{"compound": "Ti2GaN MAX phase", "system": "Pb substituting for Ti, 1 in every 16 substituted", "method": "PBEsol+DMFT", "largest lasting magnetic moment of any d shell in the paramagnetic regime [μ_B]": 0.125, "maximum instantaneous local moment of a d shell [μ_B]": 1.562}